Simulation summary

Calculations on the Ti_{Hf} defect in ordered Hf2Ge0.5Si0.5 in No. 124 (1 out of 16) with DFT (r2SCAN) yield a D(E) averaged from about 0.4 eV below to about 0.4 eV above E_F of 0.411 states/eV per atom. With SevenNet-0 (machine-learned potential), we obtain for the V_{H} (q = 0) defect in CoC6N6H3 in No. 162 (32 atoms per supercell, pure elements as reference) a defect formation energy of 2.45 eV. With DFT (r2SCAN), we obtain for the V_{Pb} (q = 0) defect in InPb2I5 in No. 69 (32 atoms per supercell, pure elements as reference) a defect formation energy of 2.92 eV. Calculations on B3NPAs (010) in No. 8 (7.4 Å thick layer) with DFT (PBEsol) yield a γ_surf of 0.10 J m⁻².